Calculated properties

Q: What does r2SCAN give for self-trapped holes (a peroxide at charge +2) in amorphous Ga-Zn oxide (Ga:Zn = 1:2) (on atoms within a few Å of an O site at the top of the valence band, originally bonded to Zn at 1.81 Å, Zn at 1.89 Å, Zn at 1.89 Å, Fermi level at the conduction band minimum, against the perfect film) (remark: a learned potential made the glass; not checked against measurements, and a related check on crystals missed; a single hole may be bound too weakly; one site in one model; includes a lasting rearrangement of the glass; a lower form of another sort isn't counted; the holes would rather be in the valence band)?
A: The E^f (q = +1) is 2.06 eV.